[ωB97X-D3(BJ)] vapor-phase ligand metathesis of SiH(CH₂CH₃)(CH₃)₂ with Zn(C₂H₅)₂ giving SiH(CH₂CH₃)₂(CH₃) and Zn(C₂H₅)(CH₃): Si-C distance (new bond in the first product) = 1.88 Å, Si-C Mayer bond order (new bond in the first product) = 1.07, Hirshfeld charge on the Si in the first product = 0.35 e, Zn-C distance (new bond in the second product) = 1.94 Å, Zn-C Mayer bond order (new bond in the second product) = 1.01, Hirshfeld charge on the Zn in the second product = 0.48 e
[ωB97X-D3(BJ)] product complex of the gas-phase ligand exchange Ni(CH2CHCH2)Cp + SiCl4 → NiCpCl + SiCl3CH2CHCH2, S = 0: Si-C distance (bond that the reaction forms) = 1.85 Å, Si-C Mayer bond order (bond that the reaction forms) = 1.11